DFT results

We ran HSE06 on Zr-for-Mo substitution in a freestanding 2H-phase MoS2 monolayer (remark: such values missed their lab check) and found that its (1-/2-) CTL above the VBM is 1.83 eV, its (1-/2-) CTL below the CBM is 0.40 eV and its ε(-1/-2) − E_vac is -4.55 eV.

When an extra Mo atom in PSG with P:Si = 1:8 (net charge 0, mean of per-cell minimum-energy sites) is calculated with r2SCAN+rVV10 on r2SCAN geometries (remark: not checked against measurements; the glass is a bond-switching model), the E_sol (ref. bulk Mo) is 2.79 eV and the solution energy relative to a free Mo atom is -3.19 eV.

We ran HSE06 on r2SCAN geometries on an In atom (neighbours O at 2.06, 2.08, 2.15, 2.21, 2.25 and 2.57 Å; nearest metal In at 3.11 Å; 5.37 Å from the defect) at an O vacancy (charge +1; the missing O was bonded to 3 In and 1 Ga; nearest metals In at 1.9 Å, In at 2.1 Å, Ga at 2.2 Å, In at 2.7 Å and Ga at 3.3 Å) in amorphous In-Ga-O with In:Ga = 2:1 (remark: a learned potential made the glass; this form is never the stable one in HSE06) and found that its integrated s spin density within the atom's PAW sphere is 0.002 electrons, its atomic p spin population (PAW sphere) is 0.001 electrons and its local d spin magnetization in the PAW sphere is 0.001 electrons.

We ran ωB97M-V//ωB97X-D3(BJ) on the gas-phase fragmentation reaction [TiCl3(NH3)]⁺ → [NH3]⁺ + TiCl3 (remark: not checked against measurements; unsure, as CCSD(T) disagrees) and found that its reaction energy for dissociation at 0 K is 3.79 eV.

We ran r2SCAN + T-matrix and Boltzmann transport on an O interstitial in ZB GaAs (1E20 defects/cc, defect charge -2, free-carrier scattering off) (remark: this method missed its lab check on dopants that give free carriers; the defect's scattering is probably a little low) and found that its mode-averaged phonon-defect scattering rate at ν = 0.5 THz is 0.065 ns⁻¹, its mode-averaged phonon-defect scattering rate at ν = 1 THz is 1.2 ns⁻¹, its mode-averaged phonon-defect scattering rate at ν = 1.5 THz is 10 ns⁻¹, its mode-averaged phonon-defect scattering rate at ν = 2 THz is 84 ns⁻¹, its mode-averaged phonon-defect scattering rate at ν = 3 THz is 66 ns⁻¹ and its mode-averaged phonon-defect scattering rate at ν = 4 THz is 70 ns⁻¹.

We ran optB88-vdW//rev-vdW-DF2 on the elementary step SiN(C(CH3)(NCH3))(CH3)* → Si* + Me-amd* over Ir(111) (Me-amd: N,N'-dimethylacetamidinate) (remark: not checked against measurements) and found that its reaction energy at infinite separation of the adsorbed species is -0.33 eV.

When Ti(CH3)Cl3/C54-TiSi2(131) (Si/Ti-terminated, axis convention a < b < c) is calculated with rev-vdW-DF2 (remark: this method missed its lab check on binding energies; some starts fell apart, so it may be short-lived), the Gibbs adsorption energy within the harmonic approximation at 200 °C and 10 Pa is -1.67 eV, the Gibbs adsorption energy within the harmonic approximation at 300 °C and 10 Pa is -1.38 eV and the Gibbs adsorption energy within the harmonic approximation at 400 °C and 10 Pa is -1.09 eV.

We ran HSE06 on BaNi2P2 [I4/mmm] (r²SCAN geometry) and found that its ballistic-limit conductance per cross-sectional area, current crossing the (001) plane is 0.331 ×10¹⁵ S/m², its ballistic-limit conductance per cross-sectional area, current crossing the (100) plane is 0.798 ×10¹⁵ S/m², its ballistic-limit conductance per cross-sectional area, current crossing the (110) plane is 0.784 ×10¹⁵ S/m², its ballistic-limit conductance per cross-sectional area, current crossing the (101) plane is 0.775 ×10¹⁵ S/m² and its ballistic-limit conductance per cross-sectional area, current crossing the (111) plane is 0.771 ×10¹⁵ S/m².